CH3CH2C(O)CHCCHC(ads) on Ru(0001)
functional: rev-vdW-DF2
nearest surface Ru distance from adsorbate C: 1.99 Å
nearest surface Ru distance from adsorbate O: 2.04 Å
longest C-C bond length in the adsorbate: 1.52 Å
carbon–oxygen bond length in the adsorbate: 1.31 Å